First-principles data

When a Ga vacancy near the interface of Si3N4 on polar Al0.25Ga0.75N (0.7 Å into the Al0.25Ga0.75N from interface 1, the metal face, (0001), of Al0.25Ga0.75N against Si3N4, at a site bonded to 4 N) is calculated with HISS (remark: one site in one model; includes a wider rearrangement of the stack; not converged with the cell's size; the same calculation in HSE06 missed its lab check), the (+4/+3) charge transition level above the VBM of Al0.25Ga0.75N is 0.54 eV and the (+3/+1) charge transition level above the VBM of Al0.25Ga0.75N is 1.36 eV.

When an O vacancy near the interface of SiO2 on the polar faces of Al0.25Ga0.75N (3.6 Å into the amorphous SiO2 from interface 1, the metal face, (0001), of Al0.25Ga0.75N against SiO2, at a site bonded to 2 Si) is calculated with HISS (remark: one site in one model; the same calculation in HSE06 missed its lab check), the (+2/+1) charge transition level above the VBM of Al0.25Ga0.75N is 2.99 eV and the (+1/0) charge transition level above the VBM of Al0.25Ga0.75N is 3.87 eV.